Calculated properties

| formula | symmetry | case | functional | remark | axial hyperfine parameter b of copper-63 (A∥ = a_iso + 2b) [MHz] |
|---|---|---|---|---|---|
| monoclinic HfO2 | #14 | C_O-Cu_i associate, charge 0, spin 1/2, on the O site with 4 Hf at a mean 2.20 Å, about C1 symmetry, nucleus: Cu with 1 C at 1.87 Å, 2 O at 1.91 to 1.98 Å and 3 Hf at 2.59 to 2.72 Å, part of the defect, 1.87 Å from the atom with the most spin | HSE06 | transition-metal guests' couplings missed their lab check; the orbital term is left out, and may be large | -48.2 |